Formula; Symmetry; Case; Functional; Remark; ⁹¹Zr dipolar hyperfine term T (A∥ = a_iso + 2T) [MHz]
ordered Hf0.5Zr0.5O2; Pc, No. 7; point defect W_Hf, polar orthorhombic phase, Hf and Zr in alternate (001) planes, charge 0, spin 1, about C1 symmetry, nucleus: Zr with 7 O at 2.04 to 2.26 Å, 3.44 Å from the atom with the most spin; DD-PBE0 on HSE06 geometries; "hardly checked against measurements for such a metal; the isotropic part lacks core polarization"; -0.33
baddeleyite (ZrO2); -; (Nb_Zr–O_i) defect complex, charge -2, spin 1/2, about C1 symmetry, nucleus: Zr with 8 O at 2.08 to 2.52 Å, 3.39 Å from the atom with the most spin; HSE06 hybrid DFT; "hardly checked against measurements for such a metal; the isotropic part lacks core polarization"; 0.48